First-principles data

r2SCAN, calibrated run on Pt3Sb2 (Ibam) finished: isomer shift of ¹²¹Sb = 0.00 mm/s
r2SCAN+rVV10, calibrated run on Pb3Sb8 (R-3m), element: Sb finished: isomer shift of ¹²¹Sb = -2.13 mm/s